Computed values

We ran r2SCAN+D3(BJ) on monoclinic ordered BiSbSTe$_{1.5}$Se$_{0.5}$ (Cm) and found that its heat of formation is -0.26 eV atom⁻¹.

When tetragonal Pb$_{3}$SnSeTe$_{3}$ (P4/mmm) is calculated with SCAN, the heat of formation is -0.37 eV atom⁻¹.

When WV3S8 (P-6m2) is calculated with HSE06+D3(BJ), the heat of formation is -1.11 eV atom⁻¹.

We ran DFT-PBEsol on cubic aluminium orthovanadate (F-43m) and found that its heat of formation is -2.68 eV atom⁻¹.

When tetragonal HfRhPdZn (I-4m2) is calculated with DFT-PBEsol, the heat of formation is -0.75 eV atom⁻¹.

We ran DFT-HSE06 on cubic ZrPdCuSn (F-43m) and found that its heat of formation is -0.62 eV atom⁻¹.

We ran PBEsol+D3 on orthorhombic Sn$_{2}$F$_{3}$Br (Cmcm) (remark: doubtful: it includes the strain energy of another functional's geometry) and found that its heat of formation is -1.95 eV atom⁻¹.

When cubic CoCu$_{7}$ (Fm-3m) is calculated with BLYP (remark: not the ground state; doubtful: it includes the strain energy of another functional's geometry), the heat of formation is 0.13 eV atom⁻¹.

When hexagonal SnSeTe (P6$_{3}$mc) is calculated with DFT (LDA), the heat of formation is -0.17 eV atom⁻¹.

When NaSr2O6I (Fm-3m) is calculated with MACE-MPA-0 (machine-learned potential), the heat of formation is -1.95 eV atom⁻¹.

We ran DFT-HSE06 on tetragonal ordered Sc$_{0.5}$In$_{0.5}$N (P4/nmm) and found that its heat of formation is -0.89 eV atom⁻¹.

When CaLiLuIn (F-43m) is calculated with SevenNet-l3i5 (machine-learned potential), the heat of formation is -0.26 eV atom⁻¹.

When triclinic ordered Mg$_{0.5}$Zn$_{0.5}$SiSb$_{1.5}$P$_{0.5}$ (P1) is calculated with DFT-r2SCAN, the heat of formation is -0.13 eV atom⁻¹.

We ran r2SCAN+D3(BJ)-ATM on orthorhombic strontium orthogermanate (Fddd) and found that its heat of formation is -2.77 eV atom⁻¹.

We ran TM on triclinic ScAsSSe$_{3}$ (P1) and found that its heat of formation is -0.64 eV atom⁻¹.

We ran PET-OMAD-S (machine-learned potential) on PtAgZn2 (Fm-3m) and found that its heat of formation is -0.32 eV atom⁻¹.